Computed values

r2SCAN+rVV10 predicts that Ta3W2C5 (R-3m) (remark: doubtful) has an electronic density of states near the Fermi level (within about 0.2 eV) of 0.314 states/eV per atom.
r2SCAN+SOC predicts that Tl₂BC₂ (I4/mmm) has an electronic density of states near the Fermi level (within about 0.2 eV) of 0.278 states/eV per atom.
DFT-PBEsol gives InNiLi₂ (F-43m) ((111) in-plane biaxial strain of -1.2%) an electronic density of states near the Fermi level (within about 0.2 eV) of 0.453 states/eV per atom, a ⟨vF⟩ of 6.923 10⁵ m/s, an E(ε) − E(0) of 2.108 meV atom⁻¹ and an average in-plane stress (tensile positive) of -1.798 GPa.
DFT-PBE predicts that Ni₆MoNb (P-6m2) (pressurized to 2.5 GPa) has an electronic density of states near the Fermi level (within about 0.2 eV) of 0.692 states/eV per atom.
DFT-PBEsol predicts that PbZnS₂ (P4/mmm) has an electronic density of states near the Fermi level (within about 0.2 eV) of 0.201 states/eV per atom and a ⟨vF⟩ of 7.217 10⁵ m/s.
DFT (LDA) predicts that TiNb (Pm-3m) has an electronic density of states near the Fermi level (within about 0.2 eV) of 1.820 states/eV per atom and a ⟨vF⟩ of 4.171 10⁵ m/s.
DFT (LDA) gives Al₄CuAg (P4/mmm) an electronic density of states near the Fermi level (within about 0.2 eV) of 0.330 states/eV per atom.
DFT (r2SCAN) gives α-molybdenum diboride (P6/mmm) an electronic density of states near the Fermi level (within about 0.2 eV) of 0.478 states/eV per atom and a ⟨vF⟩ of 6.657 10⁵ m/s.
r2SCAN+D3(BJ) gives gray tin (elemental tin) an electronic density of states near the Fermi level (within about 0.2 eV) of 0.024 states/eV per atom.
WC predicts that ordered HgS₀.₅Se₀.₅ (R-3m) has an electronic density of states near the Fermi level (within about 0.2 eV) of 0.470 states/eV per atom and a ⟨vF⟩ of 5.834 10⁵ m/s.
vdW-DF-cx gives 4H hexagonal elemental silver ((0001) in-plane biaxial strain of -1.2%) an electronic density of states near the Fermi level (within about 0.2 eV) of 0.267 states/eV per atom, a ⟨vF⟩ of 13.99 10⁵ m/s and an average in-plane stress (tensile positive) of -2.763 GPa.
DFT-PBEsol predicts that Ag3Zn3Ge2 (Pmm2) has an electronic density of states near the Fermi level (within about 0.2 eV) of 0.329 states/eV per atom.
DFT (r2SCAN) predicts that Ni₂Si (dinickel silicide) (P-62m) (pressurized to 5 GPa) has an electronic density of states near the Fermi level (within about 0.2 eV) of 0.356 states/eV per atom.
DFT-PBE predicts that Ag₃Pt (Pm-3m) ((001) in-plane biaxial strain of +2.25%) has an electronic density of states near the Fermi level (within about 0.2 eV) of 0.314 states/eV per atom, a ⟨vF⟩ of 8.944 10⁵ m/s, an E(ε) − E(0) of 4.910 meV atom⁻¹ and an average in-plane stress (tensile positive) of 1.758 GPa.
DFT-PBE predicts that Si₄Ge₃C (P-43m) (+3% axial strain along [111] at fixed cross-section) has an electronic density of states near the Fermi level (within about 0.2 eV) of 0.066 states/eV per atom, an E(ε) − E(0) of 9.559 meV atom⁻¹ and a uniaxial stress σ (positive in tension) of 5.449 GPa.
DFT (LDA) gives Ge₂SbGaTe₅ (P3m1) ((0001) in-plane biaxial strain of -0.8%) an electronic density of states near the Fermi level (within about 0.2 eV) of 0.307 states/eV per atom.
DFT-PBE gives Sn₂Hf₂PI (P4mm) (remark: doubtful) an electronic density of states near the Fermi level (within about 0.2 eV) of 0.259 states/eV per atom.
DFT-PBEsol gives ordered Si₀.₅Ge₀.₅ (Iba2) ((001) in-plane biaxial strain of +3.6%) (remark: doubtful) an electronic density of states near the Fermi level (within about 0.2 eV) of 0.144 states/eV per atom.
DFT-PBE predicts that Ru₂Ca₂N₃F₃ (Fmm2) (at the lattice parameters of Sr₂Ru₂N₃F₃) has an electronic density of states near the Fermi level (within about 0.2 eV) of 0.186 states/eV per atom.
DFT (r2SCAN) gives MnCoCSe (Pmn2₁) (at the lattice parameters of CoMnCTe) (remark: doubtful) an electronic density of states near the Fermi level (within about 0.2 eV) of 0.419 states/eV per atom, a degree of spin polarisation around EF of 14.68 % and a maximum spin magnetic moment on a single atom of 2.862 Bohr magnetons.
DFT-PBEsol predicts that NbRe (Cmmm) has an electronic density of states near the Fermi level (within about 0.2 eV) of 0.570 states/eV per atom and a ⟨vF⟩ of 7.091 10⁵ m/s.
DFT-PBE gives NbMoS₂Se₂ (P-6m2) an electronic density of states near the Fermi level (within about 0.2 eV) of 0.456 states/eV per atom.
DFT-PBEsol gives V₂S₅ (divanadium pentasulfide) (Cmmm) (initial space group Cmmm) an electronic density of states near the Fermi level (within about 0.2 eV) of 0.536 states/eV per atom, a degree of spin polarisation around EF of 17.48 % and a maximum spin magnetic moment on a single atom of 0.512 Bohr magnetons.
DFT-PBE gives GaAg₂Ba (R-3m) ((0001) in-plane biaxial strain of +1.5%) an electronic density of states near the Fermi level (within about 0.2 eV) of 0.586 states/eV per atom.